harmonic transition-state theory on r²SCAN+rVV10//rev-vdW-DF2 predicts that the reaction HCO* → CH* + O* on Pt(111) (remark: the same calculation in rev-vdW-DF2 missed its lab check on barriers) has a 200 °C forward rate constant, log10(k/s⁻¹) of -8.4, a 300 °C forward rate constant, log10(k/s⁻¹) of -4.9, a 400 °C forward rate constant, log10(k/s⁻¹) of -2.5 and a log10 of the site-normalized backward rate constant in s⁻¹ at unit coverages, 300 °C of -3.4.

DFT (r2SCAN) gives the Ca_In defect in cubic In₂O₃ (charge -1, on the In site with 6 O at 2.18 Å, atom: In with 6 O at 2.14 to 2.26 Å, 3.4 Å from the defect) a ground-state partial charge on indium from Bader analysis of 1.92 e and a change in In Bader charge relative to the perfect crystal of -0.01 e.

DFT (r2SCAN) predicts that heavily doped Si (Fd-3m) with As substituting for 1.85% of the host atoms (9.2×10²⁰ cm⁻³) (periodic charge-neutral doping, pristine r2SCAN lattice constants, SOC not included) (remark: not checked against measurements) has a Fermi level referenced to the CBM in the charged, jellium-compensated undoped cell with as many conduction electrons of 0.260 eV.

rev-vdW-DF2//r²SCAN+rVV10 gives CH3COOH adsorbed on clean GaN(10-10) (coverage 1.01 per nm², reacted: split into C2H3O2 (on Ga) and H (on N), 1 O-H bond opened) (remark: not checked against measurements; other products may be lower) an adsorption energy of the reacted state relative to the gas-phase molecule (negative if exothermic) of -3.30 eV.

RPBE predicts that the W/W₂C/W sandwich with bcc (110) leads and ~10 Å of melt-quenched W₂C (min. energy over 3 small samples, stack read from bottom to top, orientation relationship: close-packed rows parallel) (remark: the same calculation in r2SCAN missed its lab check; a learned potential made the glass; the film has reacted with the leads) has a rigid-separation work at the weakest cleavage plane of 5.09 J m⁻², a relaxed separation work at the cut weakest under rigid separation of 4.04 J m⁻², a rigid work of adhesion of the bottom W/W₂C interface of 6.00 J m⁻² and a rigid work of adhesion of the W₂C/top W interface of 5.09 J m⁻².

rev-vdW-DF2 gives splitting of CH₃N(CH)CH₃* into N(CH₃)₂* + CH* on the mixed aluminum/nickel-terminated NiAl(110) surface (remark: not checked against measurements) a reaction energy E_rxn, non-interacting separate adsorbates of -0.02 eV.

optB88-vdW//r²SCAN+rVV10 gives the reaction AlMe2(OiPr) → AlMe2* + OiPr* (AlMe2(OiPr) = isopropoxodimethylaluminium) on bare Cu(111) surface (surface cell area 0.88 nm²) (remark: r2SCAN+rVV10 missed its lab check on barriers) an activation barrier relative to the adsorbed state of 0.88 eV and a transition-state energy relative to the separated reactants of -0.41 eV.

r²SCAN + T-matrix and Boltzmann transport gives the Be_Hf defect in m-HfO₂ (1E20 defects/cm3 of charge -2, Be shifted off its lattice site (interstitial-like, adjacent vacancy), no phonon scattering by carriers, direction-averaged) (remark: this method missed its lab check on dopants that give free carriers; the defect's scattering is probably a little low; the host's anharmonic force constants fit less well than usual) a thermal conductivity (lattice part, 200 K) of 13.9 W/(m K), a thermal conductivity (lattice part, 400 K) of 7.76 W/(m K) and a thermal conductivity (lattice part, 600 K) of 5.56 W/(m K).

G0W0@r²SCAN + r²SCAN relaxation energies gives the Pdᵢ defect in alpha-Si₃N₄ (remark: a lower state may be missing; less sure for a partly filled d or f shell; the host's gap may be too narrow; not converged with the cell's size; not checked against measurements) a (+1/0) level relative to the valence band maximum of 2.59 eV and a (0/-2) level relative to the valence band maximum of 5.70 eV.

hybrid DFT (HSE06) predicts that O on N's site next to a vacancy of Si in Si2N2O (space group Cmc21) (charge -2, spin 1/2, about C1 symmetry, nucleus: N with 2 Si at 1.66 Å, with the most spin) has a N_p↑ − N_p↓ in the atom's PAW sphere of 0.452 electrons.

r²SCAN+SOC predicts that HfGa (space group Pbcm, #57) (crystal structure from r²SCAN, lattice constants ordered c < b < a) has a ⟨v_F⟩ of 3.21 ×10⁵ m/s.

r²SCAN+rVV10 predicts that a TiN(001)/P4mm-KNbO₃(001)/TiN(001) capacitor under short-circuit boundary conditions (17 cation planes thick, ending in NbO2, rock-salt TiN strained to fit the film, abrupt single-domain model) (remark: the same calculation in HSE06 missed its lab check; the electrode is strained by up to 6.0%; sensitive to the k-mesh; carriers spilled into the film in r2SCAN+rVV10, so barriers and fields reflect a pinned band edge, not the interface) has a Schottky barrier for electrons Φ_Bn (P away from the contact) of -0.35 eV, an n-type Schottky barrier with polarisation pointing towards the interface of -0.37 eV, a p-type Schottky barrier with polarisation pointing away from the interface of 2.33 eV and a hole barrier height for polarization directed toward the interface of 2.35 eV.

transition-state theory on rev-vdW-DF2//r²SCAN+rVV10 gives tetrakis(dimethylamido)hafnium adsorbed on a full inhibitor layer of methanesulfonic acid (bound by MeSO3H → CH3SO3* + ½ H2; 5.7 per nm²), less one molecule per cell, on bare Ru(0001) surface (1.57 nm² surface unit cell, gas-phase pressure of 10 Pa) (remark: not checked against measurements; the inhibitors move aside, over an unknown barrier; with estimated vibrations) a log10 of the equilibrium site occupancy (fraction of sites) by the intact molecule at 250 °C, neglecting reactions of -7.7.

DFT (r2SCAN) gives an O vacancy in a stack of monoclinic HfO2(001) between Ti3AlC(001) electrodes (6.9 Å from the electrode's outer plane at interface 1, in the monoclinic HfO2, at a site bonded to 4 Hf, 7.5×10¹³ per cm²) (remark: one site in one model) a formal charge state of the defect at the electrode's E_F of 0.00 e, a Bader electron transfer from the defect to the electrode of 0.01 and a shortest Hf-Hf distance across the vacancy of 3.39 angstrom.

scalar-relativistic r²SCAN predicts that an isolated neutral Si–Co atom pair (lowest electronic state identified) has a highest occupied one-electron energy level at an internuclear separation of 1.8 Å of -4.72 eV and a highest occupied one-electron energy level at an internuclear separation of 2 Å of -4.86 eV.

PBEsol on HSE06 geometries gives the W_Si defect in Si (charge 0, spin 1, about Td symmetry, nucleus: Si with 4 Si at 2.36 Å, 3.88 Å from the atom with the most spin, mean of 12 alike) an integrated spin magnetization in the atom's Voronoi volume of 0.021 electrons.